We ran PBE+D3 on antimony sulfobromide (space group Pnma) (biaxial ε∥ = -2%, (010) plane) and found that its orientationally averaged effective hole mass (harmonic average) is 0.610 mₑ.

We ran GGA-PBEsol on Mg3PCl3 (space group Pm-3m) (remark: doubtful) and found that its orientationally averaged effective hole mass (harmonic average) is 0.652 mₑ.

When SnSiO4 (space group C2) (biaxial ε∥ = -1.2%, (010) plane) is calculated with GGA-PBEsol, the orientationally averaged effective hole mass (harmonic average) is 2.207 mₑ.

When Cu3TaAs2I2 (space group Cmm2) (-0.75% biaxial strain in the (010) plane) is calculated with PW91, the orientationally averaged effective hole mass (harmonic average) is 0.496 mₑ, the E_strain is 0.580 meV/atom and the ⟨σ∥⟩ (tension positive) is -0.490 GPa.

When LuNbO4 (space group P-4m2) is calculated with GGA-PBEsol, the orientationally averaged effective hole mass (harmonic average) is 1.461 mₑ.

We ran GGA-PBE on the magnesium aluminum tantalum oxide Mg2AlTaO6 (space group P4/mmm) (remark: doubtful) and found that its orientationally averaged effective hole mass (harmonic average) is 1.474 mₑ.

When Zn4S3Se (space group P3m1) (+2% biaxial strain in (0001), no Poisson relaxation) is calculated with GGA-PBE, the orientationally averaged effective hole mass (harmonic average) is 0.387 mₑ, the E_strain is 7.459 meV/atom and the ⟨σ∥⟩ (tension positive) is 2.920 GPa.

When calcite CaCO3 (space group R-3c) (-0.8% biaxial strain in the (0001) plane) is calculated with GGA-PBEsol, the orientationally averaged effective hole mass (harmonic average) is 2.419 mₑ, the E_strain is 0.780 meV/atom and the ⟨σ∥⟩ (tension positive) is -1.118 GPa.